a-InGaZnO4 (low density, 5.53 g/cc), H atom (neighbours Zn at 1.66 Å (which has 4 O), In at 1.87 Å (4 O); nearest O at 2.50 and 2.51 Å) at interstitial H (charge -1; as H on metal; nearest metals Zn at 1.7 Å, In at 1.9 Å, Zn at 3.0 Å, Ga at 3.3 Å and Ga at 3.5 Å); LAK on r²SCAN geometries (remark: such values missed their lab check, which had only other elements; a learned potential made the glass; usually not the lowest form at this charge); quadrupole coupling C_Q of ²H 0.066 MHz; field-gradient asymmetry η 0.36